HSE06 run on Bi2Pb2Po2S3 in No. 164 finished: electron effective mass m* = 0.09 mₑ